Calculations on Be on C's site next to Sn on C's site in C (Fd-3m) (in its lowest form at each charge) with HSE06 yield a lowest principal value of the elastic dipole (positive if it expands the crystal) (charge -1, Fermi level at the valence band top) of 38.7 eV, a middle principal value of the elastic dipole (positive if it expands the crystal) (charge -1, Fermi level at the valence band top) of 59.1 eV and a highest principal value of the elastic dipole (positive if it expands the crystal) (charge -1, Fermi level at the valence band top) of 59.1 eV.
With transition-state theory with Eckart tunneling on r2SCAN-D4//ωB97X-D3(BJ), we obtain for gas-phase ligand exchange between SiF₂(CH₂CH₃)₂ and Zn(C₂H₅)₂ to form SiF(CH₂CH₃)₃ and Zn(C₂H₅)F (remark: not checked against measurements) a log10 of the rate constant in cm³ molecule⁻¹ s⁻¹ (100 °C, high-pressure limit) of -31.2, a log10 of the rate constant in cm³ molecule⁻¹ s⁻¹ (200 °C, high-pressure limit) of -28.1, a log10 of the rate constant in cm³ molecule⁻¹ s⁻¹ (300 °C, high-pressure limit) of -26.1 and a log10 of the rate constant in cm³ molecule⁻¹ s⁻¹ (400 °C, high-pressure limit) of -24.6.